Simulation summary

Ga3Al2P2As3 [Imm2], (100) surface, 4.0 Å film by HSE06@PBE → computed direct gap E_g,dir 2.567 eV
tetragonal NaMgAs [P4/nmm], (001) slab, 14.4 Å slab by HSE03 → computed direct gap E_g,dir 1.483 eV